Calculated properties

According to PW91, NiTiSi (space group F$\bar{4}$3m) has a m$_e$* of 0.90 m₀.
According to DFT (LDA), AgRbO (space group P4/nmm) has a m$_e$* of 0.51 m₀.